First-principles data

At the r2SCAN meta-GGA level, a (110) film of Mg8La (about 14 Å thick ({100} on the underlying cubic axes), with Ca for the outermost Mg) shows a work function Φ of 3.16 eV.
At the HISS level, a (110)-oriented L21 GdPd2In surface (7.1 Å film) shows a work function Φ of 3.46 eV.
According to DFT (PBEsol), a (001)-oriented LaSc2Ga4 surface [#71] (8.8 Å film) has a work function Φ of 3.32 eV.
At the DFT (PBEsol) level, a (001)-oriented rocksalt TmS surface (5.5 Å film) shows a work function Φ of 2.43 eV.